r²SCAN+rVV10 gives 4H-SiC(000-1), with one H on each top C atom, after adsorbing 2.0 HCl per nm² (0.98 nm² cell) (remark: a rebuilt layer, which a real surface needn't reach; from a provisional projection; on the hexagonally stacked one of this polytype's two terraces) a H-C ICOHP (avg.), added H attached to 1 C of -9.04 eV and a mean hydrogen–carbon bond order (ICOBI) for added hydrogen bound to 1 C of 0.87.